Computed values

Formula, Symmetry, Method, Atomic volume [Å3/atom]
VFe2B2, Pmmn, PBE, 9
Sc5RhGe3, P6_3/mcm, PBE, 20